First-principles data

Si2 Ti1 (space group Fddd), Pd randomly substituted for Ti, mean over directions with stationary atoms, defect-to-lattice-site ratio 2.9:100, or 9% of the titanium positions
functional: r2SCAN + Kubo-Greenwood on PBEsol geometries
electrical resistivity in the T → 0 limit: 120 μΩ-cm
specific residual resistivity of the defects ρ0/c: 42 μΩ cm per % of sites